First-principles data

HfW3N4 [Pm-3m] was studied in DFT (r2SCAN), where its calculated density equals 15.54 g/cm3, its E_hull (compound itself excluded from the hull) equals 684 meV/atom and its electronic density of states at the Fermi level N(E_F) equals 0.59 per eV per atom. Within DFT (PBEsol), half-Heusler MgPdSb [F-43m] is found to have a calculated density of 6.81 g/cm3, an E_hull (compound itself excluded from the hull) of -47 meV/atom and an electronic density of states at the Fermi level N(E_F) of 0.41 per eV per atom. Tl2Te3 [C2/c] was studied in vdW-DF-cx, where its calculated density equals 8.17 g/cm3 and its E_hull (compound itself excluded from the hull) equals -4 meV/atom. When Tl2Te3 (monoclinic, Cc) is measured, the density is 7.988 g/cm³ (X-ray density, X-ray diffraction). γ-Ga [Cmcm] was studied in DFT (r2SCAN), where its calculated density equals 6.35 g/cm3, its E_hull (compound itself excluded from the hull) equals 82 meV/atom, its E_coh equals 2.75 eV atom⁻¹ and its electronic density of states at the Fermi level N(E_F) equals 0.30 per eV per atom. As measured, Ga (Cmce) has a cohesive energy of 2.82 eV per atom (heat of atomization). As measured, Ga (complex, Cmce) has a density of 5.91 g/cm³ (298 K). ZnRhSc4 [F-43m] was studied in DFT (r2SCAN), where its calculated density equals 4.79 g/cm3, its E_hull (compound itself excluded from the hull) equals 13 meV/atom, its E_coh equals 4.33 eV atom⁻¹ and its electronic density of states at the Fermi level N(E_F) equals 0.94 per eV per atom. Within DFT (r2SCAN), Ti4InN3 [P63/mmc] is found to have a calculated density of 6.12 g/cm3, an E_hull (compound itself excluded from the hull) of -13 meV/atom, an E_coh of 6.02 eV atom⁻¹ and an electronic density of states at the Fermi level N(E_F) of 0.23 per eV per atom. Within DFT (r2SCAN), wurtzite CdS is found to have a calculated density of 4.72 g/cm3, an E_hull (compound itself excluded from the hull) of -416 meV/atom and an E_coh of 2.82 eV atom⁻¹. In experiments on it, the density is 4.8 g/cm³ (hexagonal) and the cohesive energy is 132 kcal/mol. Within DFT (r2SCAN), Bi4Mg5Ba [P-3m1] is found to have a calculated density of 5.85 g/cm3, an E_hull (compound itself excluded from the hull) of 11 meV/atom and an E_coh of 2.52 eV atom⁻¹. Within DFT (r2SCAN), Ga6YLu [P63/mmc] is found to have a calculated density of 7.62 g/cm3, an E_hull (compound itself excluded from the hull) of 30 meV/atom, an E_coh of 3.70 eV atom⁻¹ and an electronic density of states at the Fermi level N(E_F) of 0.26 per eV per atom. RhCuGa2 [Fm-3m] was studied in DFT (r2SCAN), where its calculated density equals 9.45 g/cm3, its E_hull (compound itself excluded from the hull) equals 146 meV/atom, its E_coh equals 4.07 eV atom⁻¹ and its electronic density of states at the Fermi level N(E_F) equals 0.37 per eV per atom. HfZnN2 [P3m1] was studied in DFT (r2SCAN), where its calculated density equals 9.37 g/cm3, its E_hull (compound itself excluded from the hull) equals -69 meV/atom and its E_coh equals 5.53 eV atom⁻¹. Ni3As2 [Ibam] was studied in DFT (r2SCAN), where its calculated density equals 8.20 g/cm3, its E_hull (compound itself excluded from the hull) equals 30 meV/atom, its E_coh equals 4.20 eV atom⁻¹ and its electronic density of states at the Fermi level N(E_F) equals 0.45 per eV per atom. Measurements on Ni3As2 (tetragonal) find a density of 7.86 g/cm³ (273 K).